DFT results

AuCl6Sb (space group No. 2) by r²SCAN+rVV10 → electron density of states mass 2.5 m_e, effective density of conduction states at 300 K 1e+20 per cm³, distance to the next conduction band 2.79 eV, hole mass 1.7 m_e, hole density of states mass 2.5 m_e, effective density of valence states at 300 K 9.9e+19 per cm³
AuCuPd2Ti (space group No. 11) by DFT (r2SCAN) → nearest neighbours (Cu–Au) 2.63 Å, nearest neighbours (Ti–Pd) 2.65 Å
PtIn8O8 (space group Fm-3m) by DFT (r2SCAN) → electrons per atom (filled shells, Pt 5d) 8.9, band centre from the valence band top (filled shells, Pt 5d) -2.41 eV, electrons per atom (filled shells, In 5s) 0.8, band centre from the valence band top (filled shells, In 5s) -4.48 eV, electrons per atom (filled shells, In 5p) 1.0, band centre from the valence band top (filled shells, In 5p) -3.03 eV
Sr2La6Cu7FeO20 (space group Pm) by r²SCAN+U → mean Bader basin volume (Sr) 15.9 Å³, mean Bader basin volume (La) 17.4 Å³, mean Bader basin volume (Cu) 10.0 Å³, mean Bader basin volume (Fe) 6.9 Å³, mean Bader basin volume (O) 11.9 Å³
AgF4Fr2 (space group No. 64) by r²SCAN shifted to the HSE06 gap → refractive index at 589 nm (along a) 1.72, refractive index at 589 nm (along b) 1.90, refractive index at 589 nm (along c) 1.90
CrIr5Rh2 (space group No. 139) by DFT (r2SCAN) → colour CIELAB (L*) 89, colour CIELAB (a*) 0.00, colour CIELAB (b*) 1, colour CIELAB (C*) 1
Co2FO3 (space group No. 64) by r²SCAN+U → gap slope with pressure -9.8 meV/GPa, calculated gap slope with log volume 1.87 eV, calculated least direct gap slope with log volume 4.43 eV, log moment slope with log volume 0.37, hydrostatic bulk modulus 191 GPa
AgF6FeNa (space group No. 102) by r²SCAN+U → electron density of states mass 1.9 m_e, effective density of conduction states at 300 K 6.8e+19 per cm³, distance to the next conduction band of its spin 0.00 eV, distance to the conduction bottom of the other spin 2.43 eV, hole mass 7.5 m_e, hole density of states mass 12 m_e